PBEsol with a finer k-mesh on r²SCAN+rVV10 geometries run on short-circuited Cu(111)/wurtzite Al0.86B0.14N(0001)/Cu(111) capacitor, 8 cation planes thick, ordered alloy with zigzag chains of the rarer cation, fcc Cu strained to fit the film, abrupt single-domain model (remark: the same calculation in r2SCAN+rVV10 missed its lab check; the electrode is strained by up to 6.1%; includes any change in the interface's bonding) finished: n-type SBH difference between polarization states (away from minus toward the electrode) = 0.56 eV
spin-polarized r²SCAN+rVV10 on geometries relaxed without spin run on wurtzite Al0.67Sc0.33N (0001) film on a Pt(111) bottom contact and under a Pd(111) top contact, electrodes shorted, 8 cation planes thick, ordered alloy with zigzag chains of the rarer cation, fcc Pt and fcc Pd strained to fit the film, abrupt single-domain model, at the top electrode (remark: the same calculation in r2SCAN+rVV10 missed its lab check; includes any change in the interface's bonding) finished: n-type SBH difference between polarization states (away from minus toward the electrode) = 0.27 eV
LDA on r²SCAN+rVV10 geometries run on short-circuited Mo(110)/wurtzite Al0.67Sc0.33N(0001)/Mo(110) capacitor, 8 cation planes thick, ordered alloy with zigzag chains of the rarer cation, bcc Mo strained to fit the film, abrupt single-domain model, with Pt in place of the metal of the electrode's first plane at its top interface, at the bottom electrode (remark: the same calculation in r2SCAN+rVV10 missed its lab check; an electrode reconstructed; includes any change in the interface's bonding) finished: n-type SBH difference between polarization states (away from minus toward the electrode) = -0.24 eV
LDA on r²SCAN+rVV10 geometries run on short-circuited W(110)/Pca2_1-ZrO2(001)/W(110) heterostructure, 8 cation planes thick, bcc W strained to fit the film, abrupt single-domain model, polarization counted from cubic fluorite, with 1 O removed for each outermost cation at its top interface, at the top electrode (remark: the same calculation in r2SCAN+rVV10 missed its lab check; includes any change in the interface's bonding) finished: n-type SBH difference between polarization states (away from minus toward the electrode) = 0.64 eV
r²SCAN+rVV10 run on short-circuited Ru(0001)/wurtzite AlN(0001)/Ru(0001) capacitor, 8 cation planes thick, hcp Ru strained to fit the film, abrupt single-domain model, with 1/3 N removed for each outermost cation at its top interface, at the top electrode (remark: this method missed its lab check; includes any change in the interface's bonding) finished: n-type SBH difference between polarization states (away from minus toward the electrode) = 1.95 eV, effective screening length = 0.066 Å
PBEsol on r²SCAN+rVV10 geometries run on short-circuited W(110)/wurtzite Ga0.67Sc0.33N(0001)/W(110) capacitor, 8 cation planes thick, ordered alloy with zigzag chains of the rarer cation, bcc W strained to fit the film, single domain (remark: the same calculation in r2SCAN+rVV10 missed its lab check; an interface reacted; includes any change in the interface's bonding) finished: n-type SBH difference between polarization states (away from minus toward the electrode) = -0.62 eV
PBEsol on r²SCAN+rVV10 geometries run on a shorted capacitor of wurtzite Al0.67Sc0.33N (0001) between Pt(111) electrodes, 8 cation planes thick, ordered alloy with zigzag chains of the rarer cation, fcc Pt strained to fit the film, abrupt single-domain model, with Sc in place of all the outermost cations at its top interface, at the top electrode (remark: the same calculation in r2SCAN+rVV10 missed its lab check; a band edge may be pinned at the Fermi level; includes any change in the interface's bonding) finished: n-type SBH difference between polarization states (away from minus toward the electrode) = -0.71 eV
PBEsol with a finer k-mesh on r²SCAN+rVV10 geometries run on shorted capacitor of wurtzite Al0.67Sc0.33N (0001) on Ti-ended TiN(111) and under W(110), 8 cation planes thick, ordered alloy with zigzag chains of the rarer cation, rock-salt TiN and bcc W strained to fit the film, abrupt single-domain model, at the top electrode (remark: the same calculation in r2SCAN+rVV10 missed its lab check; the bottom electrode is strained by up to 5.6%; includes any change in the interface's bonding) finished: n-type SBH difference between polarization states (away from minus toward the electrode) = -0.41 eV
LDA on r²SCAN+rVV10 geometries run on short-circuited W(110)/Pca2_1-Hf0.5Zr0.5O2(001)/W(110) heterostructure, 8 cation planes thick, ordered alloy, bcc W strained to fit the film, abrupt single-domain model, polarization counted from cubic fluorite, with La in place of all the outermost cations and 1/2 O removed for each outermost cation at its top interface, at the bottom electrode (remark: the same calculation in r2SCAN+rVV10 missed its lab check; includes any change in the interface's bonding) finished: n-type SBH difference between polarization states (away from minus toward the electrode) = -0.44 eV
TASK on r²SCAN+rVV10 geometries run on short-circuited Ru(0001)/wurtzite Al0.67Sc0.33N(0001)/Ru(0001) capacitor, 8 cation planes thick, ordered alloy with zigzag chains of the rarer cation, hcp Ru strained to fit the film, abrupt single-domain model, with 1/3 N removed for each outermost cation at its top interface, at the top electrode (remark: the same calculation in r2SCAN+rVV10 missed its lab check; includes any change in the interface's bonding) finished: n-type SBH difference between polarization states (away from minus toward the electrode) = 0.53 eV
r²SCAN+rVV10 run on TiN/o-Hf0.5Zr0.5O2/TiN stack in short circuit ((001)-oriented Pca2_1 film, Ti-terminated (111) electrodes), 8 cation planes thick, ordered alloy, rock-salt TiN strained to fit the film, single domain, polarization counted from cubic fluorite, with Sn in place of all the outermost cations at its top interface, at the top electrode (remark: this method missed its lab check; an interface reacted; includes any change in the interface's bonding) finished: n-type SBH difference between polarization states (away from minus toward the electrode) = 0.82 eV, effective screening length = 0.084 Å
RPBE on r²SCAN+rVV10 geometries run on short-circuited Mo(110)/Pca2_1-Hf0.5Zr0.5O2(001)/Mo(110) heterostructure, 8 cation planes thick, ordered alloy, bcc Mo strained to fit the film, single domain, polarization counted from cubic fluorite, with Si in place of all the outermost cations at its top interface, at the top electrode (remark: the same calculation in r2SCAN+rVV10 missed its lab check; an interface reacted; includes any change in the interface's bonding) finished: n-type SBH difference between polarization states (away from minus toward the electrode) = 0.67 eV
RPBE on r²SCAN+rVV10 geometries run on short-circuited Pt(111)/wurtzite Al0.86B0.14N(0001)/Pt(111) capacitor, 8 cation planes thick, ordered alloy with zigzag chains of the rarer cation, fcc Pt strained to fit the film, abrupt single-domain model (remark: the same calculation in r2SCAN+rVV10 missed its lab check; an electrode reconstructed; includes any change in the interface's bonding) finished: n-type SBH difference between polarization states (away from minus toward the electrode) = 0.03 eV
PBEsol on r²SCAN+rVV10 geometries run on shorted capacitor of tetragonal (P4mm) BaTiO3 (001) between Ru(0001) electrodes, 11 cation planes thick, ending in BaO, hcp Ru strained to fit the film, single domain (remark: the same calculation in r2SCAN+rVV10 missed its lab check; an interface reacted; includes any change in the interface's bonding) finished: n-type SBH difference between polarization states (away from minus toward the electrode) = -0.14 eV
PBEsol with a finer k-mesh on r²SCAN+rVV10 geometries run on a shorted capacitor of tetragonal (P4mm) PbZr0.5Ti0.5O3 (001) between Ni-ended NiAl(001) electrodes, 17 cation planes thick, ending in PbO, ordered alloy, CsCl-type NiAl strained to fit the film, abrupt single-domain model (remark: the same calculation in r2SCAN+rVV10 missed its lab check; includes any change in the interface's bonding) finished: n-type SBH difference between polarization states (away from minus toward the electrode) = 0.68 eV
TASK on r²SCAN+rVV10 geometries run on a shorted capacitor of wurtzite Al0.67Sc0.33N (0001) on Mo(110) and under Al(111), 8 cation planes thick, ordered alloy with zigzag chains of the rarer cation, bcc Mo and fcc Al strained to fit the film, abrupt single-domain model, at the bottom electrode (remark: the same calculation in r2SCAN+rVV10 missed its lab check; an electrode reconstructed; includes any change in the interface's bonding) finished: n-type SBH difference between polarization states (away from minus toward the electrode) = -0.46 eV
PBEsol on r²SCAN+rVV10 geometries run on short-circuited Ru(0001)/Pca2_1-Hf0.5Zr0.5O2(111)/Ru(0001) heterostructure, 6 cation planes thick, ordered alloy, hcp Ru strained to fit the film, abrupt single-domain model, polarization counted from cubic fluorite, with V in place of all the outermost cations and 1/2 O added for each outermost cation at its top interface, at the bottom electrode (remark: the same calculation in r2SCAN+rVV10 missed its lab check; sensitive to spin; includes any change in the interface's bonding) finished: n-type SBH difference between polarization states (away from minus toward the electrode) = -0.16 eV
spin-polarized r²SCAN+rVV10 on geometries relaxed without spin run on ferroelectric t-PbTiO3(001) (P4mm) between (001)-oriented aluminum plates with no voltage across them, 16 cation planes thick, ending in TiO2 below and PbO above, fcc Al strained to fit the film, abrupt single-domain model, at the top electrode (remark: the same calculation in r2SCAN+rVV10 missed its lab check; carriers spilled into the film in r2SCAN+rVV10, so barriers and fields reflect a pinned band edge, not the interface; an electrode reconstructed; sensitive to the k-mesh; includes any change in the interface's bonding) finished: n-type SBH difference between polarization states (away from minus toward the electrode) = -0.08 eV
spin-polarized r²SCAN+rVV10 on geometries relaxed without spin run on ferroelectric t-PbZr0.5Ti0.5O3(001) (P4mm) between (001)-oriented palladium plates with no voltage across them, 17 cation planes thick, ending in PbO, ordered alloy, fcc Pd strained to fit the film, single domain (remark: the same calculation in r2SCAN+rVV10 missed its lab check; an interface reacted; includes any change in the interface's bonding) finished: n-type SBH difference between polarization states (away from minus toward the electrode) = -0.23 eV
TASK on r²SCAN+rVV10 geometries run on a shorted capacitor of polar (Pca21) Hf0.5Zr0.5O2 (001) between Ta-ended TaN(111) electrodes, 8 cation planes thick, ordered alloy, rock-salt TaN strained to fit the film, abrupt single-domain model, polarization counted from cubic fluorite, with 1/2 O removed for each outermost cation at its top interface, at the top electrode (remark: the same calculation in r2SCAN+rVV10 missed its lab check; an electrode reconstructed; includes any change in the interface's bonding) finished: n-type SBH difference between polarization states (away from minus toward the electrode) = 0.86 eV
r²SCAN+rVV10 run on a shorted capacitor of polar (Pca21) HfO2 (001) between Si-ended NiSi2(001) electrodes, 8 cation planes thick, fluorite-type NiSi2 strained to fit the film, abrupt single-domain model, polarization counted from cubic fluorite (remark: this method missed its lab check; the electrode is strained by up to 6.7%; an electrode reconstructed; includes any change in the interface's bonding) finished: n-type SBH difference between polarization states (away from minus toward the electrode) = 0.21 eV, effective screening length = 0.017 Å
PBEsol with a finer k-mesh on r²SCAN+rVV10 geometries run on MoN(0001)/w-Al0.86Sc0.14N(0001)/MoN(0001) junction in short circuit with N termination of both electrodes, 8 cation planes thick, ordered alloy with zigzag chains of the rarer cation, NiAs-type MoN strained to fit the film, abrupt single-domain model (remark: the same calculation in r2SCAN+rVV10 missed its lab check; an electrode reconstructed; sensitive to spin; includes any change in the interface's bonding) finished: n-type SBH difference between polarization states (away from minus toward the electrode) = -0.69 eV
PBEsol on r²SCAN+rVV10 geometries run on a shorted capacitor of polar (Pca21) Hf0.5Zr0.5O2 (001) between Ir(110) electrodes, 8 cation planes thick, ordered alloy, fcc Ir strained to fit the film, abrupt single-domain model, polarization counted from cubic fluorite (remark: the same calculation in r2SCAN+rVV10 missed its lab check; includes any change in the interface's bonding) finished: n-type SBH difference between polarization states (away from minus toward the electrode) = -0.36 eV
RPBE on r²SCAN+rVV10 geometries run on short-circuited Pt(111)/wurtzite AlN(0001)/Pt(111) capacitor, 8 cation planes thick, fcc Pt strained to fit the film, single domain, with 1/3 O added for each outermost cation at its top interface, at the bottom electrode (remark: the same calculation in r2SCAN+rVV10 missed its lab check; an electrode reconstructed; an interface reacted; includes any change in the interface's bonding) finished: n-type SBH difference between polarization states (away from minus toward the electrode) = -0.01 eV